Relaxed structures from a DFT study of Cl on Te's site at the Zn core of the 30° Shockley partial in ZnTe (F-43m)

They can include metastable forms and reference structures, such as a clean host or a free molecule. Learned potentials proposed many of the starting structures, and made any amorphous part.

The defect in the dipole's cell (ClTe287Zn288, net moment 1 μB), relaxed in r2SCAN:
576
Lattice="23.1802 -21.2111 1.0321 21.8721 21.2111 -1.1864 0 0 17.2967" pbc="T T T"
Te 11.874 10.111 -0.563
Zn 29.388 11.078 -0.529
Te 29.391 13.696 -0.489
Te 16.927 6.583 -0.386
Zn 26.92 7.536 -0.421
Te 19.409 10.124 -0.378
Te 26.907 10.166 -0.429
Zn 14.381 10.984 -0.449
Zn 21.903 11.018 -0.374
Te 14.412 13.654 -0.44
Zn 16.925 14.526 -0.359
Zn 24.417 14.568 -0.381
Zn 24.521 3.978 -0.268
Te 24.452 6.619 -0.348
Zn 19.42 7.47 -0.348
Te 21.919 13.665 -0.348
Te 24.457 17.209 -0.307
Zn 19.502 18.086 -0.258
Te 27.219 -0.451 -0.052
Zn 22.235 0.436 -0.071
Zn 29.665 0.436 -0.072
Zn 14.735 0.342 0.001
Te 24.943 -3.977 0.122
Zn 19.903 -3.097 0.109
Te 17.43 -3.984 0.171
Zn 27.434 -3.1 0.151
Te 32.594 -3.889 0.261
Te 15.012 -7.514 0.353
Zn 32.568 -6.587 0.371
Zn 12.475 -3.079 0.354
Zn 10.017 -6.625 0.59
Te 10.001 -4.023 0.644
Zn 35.138 -3.113 0.642
Zn 33.16 0.763 0.571
Te 40.165 -4.027 0.755
Zn 5.089 -3.089 0.813
Te 42.826 -0.465 0.912
Te 5.177 -0.442 0.933
Te 35.442 -0.442 0.986
Zn 40.368 0.444 0.968
Zn 2.732 0.458 1.033
Te 40.538 3.091 1.18
Zn 35.673 4.056 1.231
Cl 33.32 3.219 1.271
Zn 5.514 3.972 1.28
Te 35.639 6.66 1.388
Zn 8.106 7.465 1.486
Te 10.687 2.971 1.568
Zn 30.617 7.607 1.594
Te 30.649 10.216 1.625
Zn 13.17 3.896 1.722
Te 13.15 6.57 1.676
Te 28.177 6.659 1.746
Te 15.647 10.116 1.725
Zn 25.649 11.046 1.742
Zn 28.152 14.587 1.689
Zn 28.23 4.037 1.777
Te 20.699 6.605 1.824
Zn 15.65 7.451 1.762
Zn 23.182 7.5 1.811
Te 23.162 10.143 1.787
Zn 18.149 10.996 1.781
Te 18.173 13.652 1.803
Te 25.658 13.682 1.771
Zn 20.676 14.546 1.82
Te 18.287 3.069 1.882
Te 25.792 3.088 1.902
Zn 20.765 3.957 1.904
Te 20.728 17.196 1.895
Zn 23.235 18.105 1.87
Te 31.149 -0.291 2.04
Zn 11.169 0.299 1.982
Te 23.501 -0.454 2.111
Zn 18.501 0.427 2.099
Zn 25.958 0.446 2.084
Te 16.053 -0.473 2.17
Te 26.149 -18.104 2.286
Zn 21.178 -17.212 2.313
Te 21.176 -3.982 2.279
Te 28.777 -3.922 2.328
Zn 16.17 -3.107 2.338
Zn 23.659 -3.101 2.265
Zn 31.275 -2.983 2.342
Te 21.249 -14.566 2.389
Te 28.752 -14.577 2.406
Zn 23.761 -13.677 2.374
Te 23.782 -11.024 2.397
Zn 18.776 -10.151 2.431
Zn 26.29 -10.144 2.417
Te 18.75 -7.512 2.411
Te 26.289 -7.482 2.381
Zn 21.239 -6.627 2.364
Zn 28.796 -6.601 2.43
Zn 16.286 -13.675 2.469
Te 31.301 -11.067 2.507
Te 16.278 -11.044 2.509
Zn 13.759 -6.644 2.53
Te 13.718 -4.03 2.484
Zn 33.807 -10.191 2.611
Te 33.822 -7.504 2.555
Zn 11.282 -10.138 2.677
Te 11.268 -7.525 2.725
Zn 36.342 -6.671 2.746
Te 36.392 -3.996 2.817
Zn 8.807 -3.099 2.849
Zn 38.927 -3.133 2.918
Te 6.304 -3.997 2.95
Te 8.858 -0.476 3.086
Te 39.097 -0.467 3.117
Zn 6.437 0.479 3.09
Zn 44.073 0.451 3.087
Te 1.477 -0.451 3.183
Zn 36.662 0.492 3.177
Zn 39.297 4.007 3.333
Te 6.773 3.108 3.446
Te 36.759 3.124 3.421
Zn 9.365 3.917 3.642
Zn 34.465 7.577 3.59
Te 9.351 6.589 3.672
Te 31.93 6.776 3.741
Zn 11.871 7.437 3.819
Te 11.879 10.122 3.763
Zn 29.384 11.081 3.802
Te 29.39 13.699 3.838
Te 14.508 3.047 3.94
Te 16.931 6.593 3.942
Zn 26.916 7.534 3.921
Te 19.41 10.127 3.948
Te 26.906 10.164 3.897
Zn 14.385 10.991 3.878
Te 14.412 13.66 3.885
Zn 24.418 14.569 3.944
Te 29.414 3.097 3.987
Zn 16.994 3.937 4.025
Te 24.448 6.621 3.978
Zn 19.424 7.475 3.979
Zn 21.905 11.019 3.953
Te 21.92 13.666 3.976
Zn 16.925 14.53 3.965
Te 24.457 17.21 4.015
Te 22.052 3.078 4.081
Zn 24.518 3.981 4.052
Zn 19.5 18.088 4.067
Te 27.27 -0.448 4.245
Zn 29.727 0.466 4.174
Zn 31.641 4.295 4.194
Te 12.355 -0.499 4.311
Te 19.777 -0.458 4.274
Zn 14.788 0.421 4.32
Zn 22.235 0.437 4.255
Te 24.951 -3.972 4.441
Zn 19.909 -3.1 4.433
Te 22.396 -18.111 4.465
Zn 24.92 -17.215 4.455
Te 24.995 -14.563 4.532
Te 22.507 -7.501 4.529
Zn 25.004 -6.626 4.53
Te 17.439 -3.993 4.499
Zn 27.445 -3.102 4.459
Te 17.506 -14.569 4.619
Zn 20.015 -13.677 4.556
Zn 27.518 -13.694 4.57
Te 20.023 -11.034 4.588
Te 27.54 -11.03 4.585
Zn 22.525 -10.149 4.557
Te 30.061 -7.493 4.609
Zn 17.496 -6.627 4.577
Te 32.58 -3.894 4.574
Zn 12.457 -3.107 4.636
Zn 30.057 -10.175 4.661
Zn 15.042 -10.149 4.685
Te 15.015 -7.528 4.681
Zn 32.565 -6.594 4.688
Te 12.54 -11.02 4.818
Zn 10.021 -6.642 4.91
Te 10.003 -4.032 4.982
Zn 35.118 -3.156 4.982
Te 40.161 -4.021 5.076
Zn 5.09 -3.091 5.132
Te 42.814 -0.463 5.237
Te 5.183 -0.444 5.243
Te 35.376 -0.466 5.308
Zn 40.356 0.446 5.296
Zn 10.045 0.3 5.409
Zn 2.737 0.458 5.352
Te 40.511 3.095 5.482
Zn 5.529 3.967 5.62
Zn 35.709 4.114 5.648
Te 35.68 6.713 5.74
Zn 33.158 0.685 5.818
Te 10.585 2.964 5.81
Zn 8.114 7.446 5.844
Te 33.208 3.255 5.945
Te 30.65 10.215 5.95
Te 13.125 6.519 6.001
Zn 30.645 7.607 5.953
Zn 28.144 14.581 6.018
Zn 13.135 3.814 6.056
Te 20.701 6.604 6.149
Te 28.191 6.65 6.073
Zn 15.625 7.428 6.088
Zn 23.183 7.497 6.141
Te 15.637 10.101 6.05
Te 23.162 10.139 6.112
Zn 18.14 10.989 6.107
Zn 25.648 11.041 6.069
Te 18.169 13.649 6.127
Te 25.653 13.675 6.095
Zn 20.674 14.543 6.145
Te 18.294 3.069 6.211
Te 25.761 3.081 6.237
Zn 20.771 3.957 6.231
Zn 28.189 4.02 6.173
Te 20.727 17.195 6.219
Zn 23.237 18.105 6.194
Te 23.517 -0.455 6.426
Te 30.955 -0.453 6.408
Zn 18.504 0.425 6.416
Zn 25.983 0.441 6.393
Te 16.057 -0.468 6.486
Te 26.157 -18.105 6.609
Zn 21.158 -17.214 6.626
Te 21.182 -3.978 6.604
Zn 16.157 -3.106 6.648
Zn 23.665 -3.101 6.588
Te 21.241 -14.569 6.71
Te 28.756 -14.581 6.737
Zn 23.752 -13.683 6.695
Te 23.773 -11.031 6.719
Zn 26.28 -10.158 6.739
Te 18.756 -7.503 6.738
Te 26.271 -7.5 6.704
Zn 21.245 -6.622 6.688
Te 28.737 -3.971 6.656
Zn 31.25 -3.135 6.7
Zn 16.318 -13.644 6.803
Te 31.301 -11.079 6.842
Te 16.292 -11.021 6.838
Zn 18.788 -10.138 6.757
Zn 13.756 -6.629 6.844
Zn 28.777 -6.639 6.753
Te 13.703 -4.015 6.799
Zn 33.803 -10.189 6.937
Te 33.818 -7.503 6.878
Zn 11.284 -10.139 7.004
Te 11.27 -7.523 7.05
Zn 36.339 -6.677 7.076
Te 36.39 -4.004 7.151
Zn 8.767 -3.063 7.153
Zn 38.926 -3.137 7.243
Te 6.287 -4.009 7.275
Te 39.089 -0.472 7.443
Zn 6.478 0.39 7.41
Zn 44.069 0.449 7.411
Te 1.479 -0.45 7.504
Te 8.871 -0.511 7.545
Zn 36.659 0.491 7.496
Zn 39.35 4.01 7.68
Te 6.759 3.055 7.782
Te 36.839 3.121 7.786
Zn 34.425 7.586 7.927
Zn 9.351 3.786 7.986
Te 9.359 6.508 8.014
Zn 31.884 4.12 8.136
Te 31.924 6.725 8.083
Zn 11.858 7.424 8.136
Te 11.873 10.111 8.084
Zn 29.387 11.076 8.133
Zn 26.925 7.53 8.246
Te 26.907 10.161 8.222
Zn 14.379 10.986 8.201
Te 14.408 13.657 8.214
Te 29.392 13.694 8.162
Te 14.494 3.008 8.269
Te 29.486 3.119 8.315
Zn 16.97 3.923 8.342
Te 16.928 6.583 8.263
Te 24.454 6.618 8.304
Zn 19.421 7.469 8.303
Te 19.41 10.122 8.271
Zn 21.905 11.016 8.277
Te 21.92 13.663 8.3
Zn 16.921 14.529 8.288
Zn 24.418 14.566 8.269
Te 24.459 17.207 8.34
Te 22.046 3.075 8.412
Zn 24.507 3.978 8.397
Zn 19.497 18.087 8.39
Te 12.339 -0.553 8.507
Te 19.774 -0.456 8.597
Te 27.238 -0.459 8.583
Zn 22.237 0.433 8.571
Zn 29.667 0.494 8.556
Zn 14.735 0.342 8.65
Te 22.386 -18.111 8.778
Zn 24.912 -17.218 8.77
Te 17.43 -3.984 8.818
Te 24.943 -3.979 8.768
Zn 19.903 -3.098 8.755
Zn 27.437 -3.113 8.796
Te 24.989 -14.565 8.853
Zn 20.023 -13.674 8.885
Zn 27.509 -13.694 8.891
Te 20.027 -11.032 8.913
Te 27.535 -11.032 8.908
Zn 22.527 -10.151 8.883
Te 22.505 -7.503 8.855
Te 30.056 -7.496 8.935
Zn 17.492 -6.618 8.901
Zn 25.002 -6.632 8.858
Te 32.581 -3.918 8.923
Te 17.52 -14.565 8.951
Zn 30.05 -10.171 8.983
Zn 15.04 -10.138 9.011
Te 15.01 -7.516 9.001
Zn 32.565 -6.613 9.022
Zn 12.475 -3.08 9.003
Te 12.539 -11.011 9.147
Zn 10.018 -6.628 9.238
Te 10.002 -4.025 9.291
Zn 35.121 -3.144 9.313
Te 40.158 -4.022 9.402
Zn 5.09 -3.09 9.462
Te 35.363 -0.457 9.638
Te 42.806 -0.464 9.561
Te 5.179 -0.443 9.581
Zn 40.342 0.443 9.629
Zn 2.735 0.457 9.678
Te 40.543 3.09 9.827
Zn 5.512 3.97 9.926
Zn 35.69 4.094 9.983
Te 35.676 6.705 10.058
Zn 8.104 7.461 10.134
Zn 33.166 0.719 10.223
Te 10.687 2.971 10.216
Te 33.184 3.28 10.262
Te 13.149 6.571 10.324
Zn 30.655 7.583 10.271
Te 30.654 10.199 10.274
Zn 28.154 14.584 10.341
Zn 13.17 3.896 10.37
Te 28.195 6.647 10.398
Zn 15.649 7.45 10.41
Te 15.646 10.115 10.373
Te 23.165 10.14 10.438
Zn 18.148 10.995 10.428
Zn 25.653 11.041 10.395
Te 18.173 13.651 10.447
Te 25.66 13.678 10.42
Te 18.29 3.069 10.533
Zn 28.226 4.019 10.482
Te 20.702 6.603 10.475
Zn 23.187 7.496 10.466
Zn 20.676 14.544 10.466
Te 20.73 17.194 10.538
Zn 23.236 18.104 10.515
Zn 11.169 0.299 10.631
Te 25.785 3.083 10.559
Zn 20.77 3.955 10.563
Te 30.956 -0.45 10.738
Zn 18.503 0.427 10.747
Zn 25.96 0.442 10.726
Te 16.055 -0.473 10.818
Te 23.502 -0.457 10.751
Te 26.146 -18.104 10.929
Te 21.176 -3.98 10.926
Zn 23.658 -3.102 10.913
Zn 21.18 -17.214 10.958
Te 21.248 -14.569 11.038
Zn 23.758 -13.683 11.022
Te 23.775 -11.032 11.045
Te 26.27 -7.502 11.031
Zn 21.241 -6.623 11.012
Te 28.733 -3.974 10.986
Zn 16.171 -3.107 10.986
Zn 31.243 -3.129 11.04
Te 28.75 -14.579 11.054
Zn 16.308 -13.646 11.126
Zn 26.282 -10.16 11.066
Zn 18.785 -10.139 11.081
Te 18.753 -7.503 11.059
Zn 28.776 -6.643 11.084
Te 13.719 -4.03 11.132
Te 31.299 -11.072 11.156
Te 16.29 -11.021 11.161
Te 33.82 -7.511 11.209
Zn 13.759 -6.644 11.179
Zn 33.806 -10.196 11.261
Zn 11.28 -10.14 11.331
Te 11.269 -7.526 11.373
Zn 36.337 -6.667 11.403
Te 36.382 -3.993 11.486
Zn 8.807 -3.1 11.497
Te 6.304 -4 11.599
Zn 38.919 -3.132 11.569
Te 8.859 -0.477 11.733
Zn 6.438 0.479 11.737
Zn 44.077 0.45 11.725
Te 1.48 -0.452 11.825
Te 39.062 -0.468 11.775
Zn 36.617 0.49 11.873
Zn 39.347 4.01 12.005
Te 6.772 3.108 12.093
Te 36.842 3.122 12.119
Zn 34.427 7.579 12.243
Zn 9.364 3.917 12.29
Te 9.349 6.588 12.321
Zn 31.888 4.112 12.446
Te 31.928 6.72 12.415
Te 11.878 10.12 12.414
Zn 11.87 7.436 12.468
Te 26.912 10.156 12.548
Zn 14.384 10.989 12.526
Zn 29.393 11.069 12.452
Te 14.414 13.657 12.534
Te 29.393 13.691 12.487
Te 14.508 3.047 12.589
Te 29.489 3.12 12.644
Te 16.931 6.592 12.59
Te 24.46 6.617 12.63
Zn 19.424 7.475 12.628
Zn 26.933 7.523 12.57
Te 19.41 10.127 12.595
Zn 21.905 11.019 12.6
Te 21.92 13.666 12.623
Zn 16.927 14.526 12.61
Zn 24.418 14.569 12.591
Te 22.066 3.08 12.739
Zn 16.994 3.936 12.675
Zn 24.539 3.976 12.725
Te 24.457 17.21 12.662
Zn 19.505 18.086 12.711
Te 19.78 -0.456 12.921
Te 27.228 -0.457 12.905
Zn 22.24 0.438 12.901
Zn 29.664 0.499 12.865
Te 12.356 -0.499 12.96
Zn 14.79 0.42 12.968
Te 22.401 -18.111 13.109
Zn 24.923 -17.217 13.101
Te 17.44 -3.991 13.148
Te 24.936 -3.979 13.092
Zn 19.91 -3.098 13.082
Zn 27.428 -3.109 13.121
Te 24.995 -14.564 13.181
Zn 20.021 -13.674 13.209
Zn 27.517 -13.698 13.219
Te 20.026 -11.032 13.237
Te 27.538 -11.035 13.235
Zn 22.525 -10.15 13.207
Te 22.502 -7.503 13.179
Zn 17.496 -6.624 13.226
Zn 24.998 -6.631 13.182
Te 17.519 -14.564 13.272
Zn 30.056 -10.182 13.312
Zn 15.04 -10.145 13.337
Te 15.015 -7.524 13.331
Te 30.059 -7.504 13.262
Zn 32.564 -6.603 13.346
Te 32.584 -3.912 13.251
Zn 12.457 -3.107 13.285
Te 12.54 -11.015 13.472
Zn 10.021 -6.642 13.558
Te 10.003 -4.032 13.63
Zn 35.122 -3.085 13.65
Te 40.169 -4.028 13.716
Zn 5.09 -3.09 13.78
Te 42.832 -0.467 13.874
Te 5.184 -0.444 13.889
Zn 40.377 0.444 13.922
Te 35.266 -0.419 14
Zn 2.739 0.459 13.997
Zn 10.044 0.299 14.057
Te 40.549 3.09 14.147
Zn 5.53 3.968 14.269
Zn 35.677 4.092 14.304
Te 35.679 6.703 14.379
Te 10.584 2.964 14.458
Zn 8.114 7.447 14.494
Te 33.192 3.249 14.567
Te 13.125 6.518 14.65
Zn 30.662 7.579 14.593
Te 30.657 10.197 14.6
Zn 13.133 3.813 14.704
Te 28.204 6.641 14.729
Zn 15.624 7.427 14.736
Te 15.638 10.099 14.697
Zn 25.649 11.041 14.713
Te 25.653 13.675 14.742
Zn 28.144 14.58 14.663
Zn 28.285 4.008 14.841
Te 20.702 6.604 14.796
Zn 23.184 7.498 14.785
Te 23.162 10.14 14.76
Zn 18.14 10.989 14.754
Te 18.17 13.648 14.774
Zn 20.674 14.544 14.792
Zn 23.238 18.105 14.841
Te 18.296 3.069 14.859
Te 25.823 3.09 14.897
Zn 20.773 3.957 14.88
Te 20.729 17.195 14.866
Te 30.89 -0.46 15.049
Te 16.059 -0.466 15.134
Te 23.507 -0.451 15.08
Zn 18.507 0.426 15.064
Zn 25.969 0.448 15.054
Zn 23.662 -3.098 15.241
Zn 33.197 0.718 15.23
Te 26.158 -18.104 15.257
Zn 21.182 -17.213 15.282
Zn 23.756 -13.682 15.345
Zn 21.244 -6.621 15.338
Te 21.179 -3.978 15.255
Te 28.722 -3.979 15.308
Zn 16.158 -3.105 15.297
Zn 31.224 -3.109 15.349
Te 21.247 -14.568 15.362
Te 28.757 -14.581 15.387
Zn 16.309 -13.648 15.449
Te 23.773 -11.032 15.369
Zn 26.279 -10.159 15.389
Zn 18.787 -10.138 15.406
Te 18.755 -7.503 15.387
Te 26.266 -7.503 15.354
Zn 28.77 -6.642 15.402
Te 13.704 -4.013 15.449
Te 31.302 -11.078 15.493
Te 16.293 -11.023 15.486
Te 33.822 -7.502 15.534
Zn 13.756 -6.627 15.493
Zn 33.804 -10.187 15.589
Zn 11.28 -10.133 15.648
Te 11.268 -7.519 15.7
Zn 36.343 -6.668 15.721
Te 36.404 -3.999 15.79
Zn 8.767 -3.063 15.801
Te 6.286 -4.01 15.922
Zn 38.942 -3.143 15.886
Te 39.153 -0.487 16.073
Zn 6.476 0.391 16.059
Zn 36.711 0.4 16.107
Zn 44.078 0.449 16.054
Te 1.486 -0.451 16.15
Te 8.87 -0.51 16.193
Zn 39.347 4.003 16.324
Te 6.758 3.055 16.431
Te 36.855 3.066 16.402
Zn 34.435 7.602 16.546
Zn 9.35 3.786 16.635
Zn 31.962 4.159 16.69
Te 9.359 6.508 16.663
Te 31.938 6.743 16.759
Zn 11.859 7.424 16.785
Te 14.492 3.008 16.916
Te 29.588 3.1 17.002
Zn 16.968 3.924 16.988
Te 22.055 3.078 17.057
Te 12.339 -0.552 17.155
Te 19.772 -0.455 17.248
Te 22.398 -18.111 17.436
Zn 24.92 -17.216 17.423
Te 24.994 -14.563 17.504
Zn 20.02 -13.677 17.533
Zn 27.513 -13.689 17.541
Zn 22.526 -10.151 17.533
Te 22.505 -7.503 17.504
Zn 25.002 -6.629 17.508
Te 17.516 -14.572 17.595
Te 20.026 -11.035 17.562
Te 27.539 -11.026 17.557
Zn 30.054 -10.16 17.632
Te 30.062 -7.484 17.582
Zn 17.493 -6.617 17.55
Zn 15.045 -10.136 17.656
Te 12.543 -11.001 17.792
